When W5RuN6 in P-6m2 is calculated with DFT-PBEsol, the mass per unit volume is 15.15 g/cc, the average nearest-neighbor distance is 2.146 Å, the lattice parameter a is 2.845 Å, the cell parameter along the c axis is 17.27 Å and the average Ru-site bond length (6 nearest neighbors) is 2.321 Å. We ran DFT-PBEsol on In2ZnLa3 in P4/mmm, #123 ((001) plane strained biaxially by +2.25%) and found that its volume is 28.4 Å³/atom.